1. ordered SnSe0.5S1.5, 2D form: DFT-r2SCAN EA 5.32 eV
2. GeSe, 2D form: PBEsol+SOC EA 3.46 eV
3. CdSnCl6, 2D form: HSE06+D3(BJ) EA 4.68 eV
4. InS, sheet, on the lattice of InSe: DFT-PBEsol EA 4.94 eV
5. HfSn3S8, 2D form, both in-plane lattice constants changed by +2%: DFT-PBE EA 5.99 eV
6. NbWReS6, 2D form: DFT-PBE EA 4.43 eV
7. ordered Sn0.5Ge0.5SSe, 2D form: DFT-PBEsol (remark: doubtful) EA 5.83 eV
8. AgP2BiTe6, 2D form: DFT-PBE (remark: doubtful) EA 4.56 eV